Computed values

When the initial uptake of HfCl4 after the inhibitor acetylacetone (enol) (100 Pa; a layer with a one-molecule gap in each cell wherever it stays) on amorphous Si3N4 with 4.3 NH2 and 4.3 NH per 100 Å² versus amorphous SiO2 with 4.1 OH per 100 Å² (precursor gas at 10 Pa) is calculated with transition-state theory on ωB97M-V//r²SCAN+rVV10 (no better than guessing on published processes) (remark: r2SCAN+rVV10 missed its lab check on sticking probabilities; first steps on ideal surfaces, not a film's selectivity; one patch of a glass that a learned potential made; the slab has a lower form; this approach missed its lab check on selectivity; uptake on Si3N4 may be too high), the log10 of the ratio of the uptake rate on Si3N4 to that on SiO2 at 150 °C is 0.0, the log10 of the ratio of the uptake rate on Si3N4 to that on SiO2 at 250 °C is 0.0 and the log10 of the ratio of the uptake rate on Si3N4 to that on SiO2 at 350 °C is 0.0.